First-principles data

V_O + H near the interface of a-SiO₂ on a-InGaZnO₄ (model 2) (in the amorphous InGaZnO₄, 0.5 Å away from interface 2) was studied in r2SCAN meta-GGA (remark: one site in one model; the passivant doesn't stay bonded at the defect; this method missed its lab check), where its O-H bond length (charge state +3) equals 0.978 Å, its harmonic O-H stretch wavenumber (charge state +3) equals 3486 cm-1, its anharmonic O-H stretch wavenumber (charge state +3) equals 3229 cm-1, its harmonic O-D stretch wavenumber (charge state +3) equals 2538 cm-1 and its anharmonic O-D stretch wavenumber (charge state +3) equals 2403 cm-1.

V_O + H near the interface of a-Al₂O₃ on a-In₃GaZn₂O₈ (in the amorphous Al₂O₃, 1.3 Å away from interface 1) was studied in r2SCAN meta-GGA (remark: one site in one model; the passivant doesn't stay bonded at the defect; its depth differs with its charge; this method missed its lab check), where its O-H bond length (charge state +3) equals 0.967 Å, its harmonic O-H stretch wavenumber (charge state +3) equals 3750 cm-1, its anharmonic O-H stretch wavenumber (charge state +3) equals 3581 cm-1, its harmonic O-D stretch wavenumber (charge state +3) equals 2730 cm-1 and its anharmonic O-D stretch wavenumber (charge state +3) equals 2640 cm-1.

A Si dangling bond (backed by three Si, a model of the Pb1 centre) with added OH near the interface of SiO2 on Si(001) (0.7 Å into the Si from interface 2) was studied in r2SCAN meta-GGA (remark: one site in one model; this method missed its lab check), where its O-H bond length (charge state 0) equals 0.966 Å, its harmonic O-H stretch wavenumber (charge state 0) equals 3711 cm-1, its anharmonic O-H stretch wavenumber (charge state 0) equals 3508 cm-1, its harmonic O-D stretch wavenumber (charge state 0) equals 2702 cm-1 and its anharmonic O-D stretch wavenumber (charge state 0) equals 2594 cm-1.

Within r2SCAN meta-GGA, V_O + 2 H near the a-HfO₂/a-InGa₃Zn₂O₈ interface (in the amorphous HfO₂, 2.0 Å away from interface 1) (remark: one site in one model; the passivant doesn't stay bonded at the defect; this method missed its lab check) is found to have a O-H bond length (charge state +4) of 0.980 Å, a harmonic O-H stretch wavenumber (charge state +4) of 3387 cm-1, an anharmonic O-H stretch wavenumber (charge state +4) of 3110 cm-1, a harmonic O-D stretch wavenumber (charge state +4) of 2466 cm-1 and an anharmonic O-D stretch wavenumber (charge state +4) of 2320 cm-1.